First-principles data

Calculations on the (110) surface of CoMoTa2 (P4/mmm, #123) (6.7 Å thick film) with DFT (r2SCAN) yield a mean distance to the nearest neighbour of 2.617 Å, a distance between the film's outermost nuclei of 4.456 Å and a shortest distance between two atoms of 2.485 Å.
Calculations on the (100) surface of NiTaP (Pnma, #62) (12.1 Å thick film) with PET-OMat-S (machine-learned potential) yield a surface energy of 2.33 J/m².
Calculations on the (100) surface of GaB2P3 (Imm2, #44) (5.1 Å thick film) with N12 (remark: doubtful: it includes the strain energy of another functional's geometry) yield a surface energy of 1.23 J/m².
With DD-RSH-CAM, we obtain for the neutral point defect Cd_i in ZnCd5S6 (Pm, #6) (simulation box of 24 atoms) a calculated widest gap near the Fermi level of 1.089 eV and a calculated gap between filled and empty levels of 0.907 eV.
Calculations on Zr2Ge (I4/mmm, #139) with DFT (PBEsol) yield an elastic constant C33 of 276.6 GPa, an elastic constant C44 of 72.37 GPa and a Poisson's ratio (Hill average) of 0.286.
With hybrid DFT (HSE06), we obtain for the (10-11) surface of Mn2SrF6 (P-31m, #162) (7.0 Å thick film) a net magnetic moment of 1.11 μB per atom.
With DFT (LDA), we obtain for the (010) surface of ZnVO3 (Cmcm) (20.3 Å film) an ionization potential of 5.18 eV.
Calculations on RhMg2Ca (Pnma, #62) with r2SCAN+SOC yield a density of states within about 0.4 eV of the Fermi level of 0.463 states/eV per atom.
With GAM, we obtain for the (110) surface of SnVO4 (I41md, #109) (4.6 Å thick film) (remark: doubtful: it includes the strain energy of another functional's geometry) a surface energy of 0.56 J/m².
Calculations on B4PAsSb2 (R3m, #160) with DFT (r2SCAN) yield a lattice constant a of 3.512 Å, a lattice constant c of 34.50 Å, a density of 5.307 g/cm³, a mean distance to the nearest neighbour of 2.078 Å and a shortest distance between two atoms of 1.937 Å.
With DFT (r2SCAN), we obtain for the (001) surface of V2Se3 (P-1) (7.8 Å film) (remark: not the ground state) a mean distance to the nearest neighbour of 2.470 Å, a distance between the film's outermost nuclei of 6.416 Å and a shortest distance between two atoms of 2.400 Å.
Calculations on HfSnSe2Te2 (C2/m) with DFT (PBEsol) yield a density of states within about 0.2 eV of the Fermi level of 0.419 states/eV per atom.
With PBEsol+DMFT, we obtain for a neutral Hf vacancy in HfZr2CrN4 (I-4m2) (32-atom cell) a largest lasting moment of a d shell in the paramagnet of 3.034 μB and a largest instantaneous moment of a d shell of 3.306 μB.
With hybrid DFT (HSE06), we obtain for RhYMg (P31m, #157) a density of states within about 0.4 eV of the Fermi level of 0.449 states/eV per atom.
Calculations on GaCuMn (P-6m2, #187) with HSEsol yield a calculated band gap of 0.00 eV.
Calculations on the point defect Fe_Cr in CrTa3C4 (P4/mmm, #123) (1 of 4 replaced) with HSE03 yield a density of states within about 0.4 eV of the Fermi level of 0.259 states/eV per atom, a spin polarisation near the Fermi level of 17.28 %, a net spin moment of the cell of 10.73 μB and a largest spin moment on one atom of 2.966 μB.
Calculations on the neutral point defect V_Cd (site 3 of 5) in Zn3Cd5S7Se (P3m1, #156) (48-atom cell, chemical potentials of the pure elements) with r2SCAN+D4 (remark: doubtful: it includes the strain energy of another functional's geometry) yield a formation energy of 4.39 eV.
Calculations on IrTiGe (P-6m2, #187) with hybrid DFT (HSE06) yield a bulk modulus of 220 GPa.
With hybrid DFT (HSE06), we obtain for Ag substituting for Mg in Mg2Ni3As (P63/mmc) (1 in 12) a density of states within about 0.4 eV of the Fermi level of 0.376 states/eV per atom.
With DFT (r2SCAN), we obtain for the (010) surface of CoTa (Cmcm, #63) (8.3 Å thick film) a surface energy of 2.94 J/m².
With DFT (PBEsol), we obtain for the (100) surface of In2BSb3 (I-4m2, #119) (8.5 Å thick film) a surface energy of 0.40 J/m².
With DFT (r2SCAN), we obtain for the (11-20) surface of Ag2AuSr (R3m, #160) (7.0 Å thick film) a density of states within about 0.2 eV of the Fermi level of 0.347 states/eV per atom.
With hybrid DFT (HSE06), we obtain for Mo2Si (I4/mcm, #140) a density of states within about 0.4 eV of the Fermi level of 0.557 states/eV per atom.
With DFT (PBEsol), we obtain for the point defect Se_Br in AcOBr (P4/nmm, #129) (Se doping level: 6.25%) a net spin moment of the cell of 1 μB and a largest spin moment on one atom of 0.567 μB.
Calculations on the neutral point defect H_i in AlPt2ScCa (I-4m2, #119) (25-atom cell, chemical potentials of the pure elements) with SOGGA (remark: doubtful: it includes the strain energy of another functional's geometry) yield a formation energy of -0.17 eV.
Calculations on Nb3Mo3AgAl (R3) with PET-MAD-S 1.6 (machine-learned potential) yield a bulk modulus of 163 GPa.
Calculations on Zn6Au3AgRh2 (I4mm, #107) with PET-OMAD-S (machine-learned potential) yield a formation energy of -0.30 eV per atom.
Calculations on a sheet of Zr2Se3Te with hybrid DFT (HSE06) yield an ionization potential of 5.74 eV.
Calculations on AlPt5 (Cmmm, #65) with hybrid DFT (HSE06) (remark: doubtful: it includes the strain energy of another functional's geometry) yield a formation energy of -0.58 eV per atom.
Calculations on the (11-20) surface of WTiP2 (P-3m1, #164) (11.2 Å thick film) with HSEsol yield a density of states within about 0.2 eV of the Fermi level of 0.440 states/eV per atom.
Calculations on NiPdFe (I4mm, #107) with DFT (PBEsol) (remark: without LO-TO splitting) yield a highest zone-center phonon frequency of 280 cm⁻¹.
With DFT (r2SCAN), we obtain for the (110) surface of PdMoHf4 (P4/mmm, #123) (7.0 Å thick film) a surface energy of 1.89 J/m².